Within r2SCAN meta-GGA, Mg3CdTa4Cu16 (space group P-43m) is found to have a density of 9.798 g/cm³, a mean distance to the nearest neighbour of 2.563 Å, a lattice constant a of 6.885 Å, a mean distance from Mg to its 16 nearest neighbours of 2.881 Å and a mean distance from Cd to its 16 nearest neighbours of 2.904 Å.
SrCa5Ni3Si9 (space group Amm2) was studied in r2SCAN meta-GGA, where its density equals 3.296 g/cm³, its mean distance to the nearest neighbour equals 2.593 Å, its lattice constant a equals 3.775 Å, its lattice constant b equals 18.21 Å, its lattice constant c equals 10.51 Å and its mean distance from Ca to its 9 nearest neighbours equals 3.224 Å.
RuAg2SOF4 (space group #8) was studied in rev-vdW-DF2, where its density equals 5.521 g/cm³, its mean distance to the nearest neighbour equals 2.028 Å, its lattice constant b equals 5.431 Å, its lattice constant c equals 6.003 Å, its β of the conventional cell equals 125.0 ° and its mean distance from O to its nearest neighbour equals 1.785 Å.
Within r2SCAN meta-GGA, LiZr2N3 (space group P-3m1) is found to have a density of 5.399 g/cm³, a mean distance to the nearest neighbour of 2.205 Å and a mean distance from Zr to its 6 nearest neighbours of 2.244 Å.
CaLa2RhS2O4 (space group P-1) was studied in r2SCAN meta-GGA, where its density equals 5.328 g/cm³, its mean distance to the nearest neighbour equals 2.203 Å, its lattice constant a equals 5.716 Å, its lattice constant b equals 6.109 Å, its lattice constant c equals 6.113 Å and its mean distance from O to its nearest neighbour equals 2.029 Å.
Ga3AlAs4 (space group #38) was studied in r2SCAN meta-GGA, where its density equals 4.882 g/cm³, its mean distance to the nearest neighbour equals 2.454 Å, its lattice constant a equals 4.012 Å, its lattice constant b equals 8.021 Å, its lattice constant c equals 11.33 Å and its mean distance from As to its 4 nearest neighbours equals 2.455 Å.
ZnCd5Se3TeS2 (space group #6) was studied in DFT (PBEsol), where its density equals 5.444 g/cm³, its mean distance to the nearest neighbour equals 2.534 Å, its lattice constant a equals 7.337 Å, its lattice constant b equals 4.239 Å, its lattice constant c equals 10.36 Å and its β of the conventional cell equals 90.02 °.
Fe2Pt3Ni4 (space group #12) was studied in r2SCAN meta-GGA, where its density equals 13.60 g/cm³, its mean distance to the nearest neighbour equals 2.558 Å, its lattice constant a equals 11.25 Å, its lattice constant b equals 3.654 Å, its lattice constant c equals 5.854 Å and its β of the conventional cell equals 109.1 °.
Mg4CdGeS4Te2 (space group #8) was studied in r2SCAN meta-GGA, where its density equals 4.320 g/cm³, its mean distance to the nearest neighbour equals 2.625 Å, its lattice constant a equals 20.58 Å, its lattice constant b equals 3.894 Å, its lattice constant c equals 6.746 Å and its β of the conventional cell equals 108.8 °.
Within r2SCAN meta-GGA, Au2GeO3 (space group Cc) is found to have a density of 9.273 g/cm³ and a β of the conventional cell of 113.6 °.
Within HSE06 hybrid DFT, Cs4F3Br (space group #47) is found to have a density of 4.077 g/cm³, a mean distance to the nearest neighbour of 3.082 Å, a lattice constant a of 4.425 Å, a lattice constant b of 6.686 Å, a lattice constant c of 9.203 Å and a mean distance from F to its 6 nearest neighbours of 3.187 Å.
Co2NiPd2Pt5Cu6 (space group #1) was studied in r2SCAN meta-GGA, where its density equals 13.75 g/cm³, its mean distance to the nearest neighbour equals 2.530 Å, its lattice constant a equals 4.658 Å, its lattice constant b equals 5.416 Å, its lattice constant c equals 9.149 Å and its mean distance from Ni to its 12 nearest neighbours equals 2.659 Å.